Calculated properties

We ran GGA-PBEsol on In3Ga2AlN6 (space group No. 156) (-3% uniaxial strain along [11-20]) and found that its cell volume per atom is 13 A^3/atom.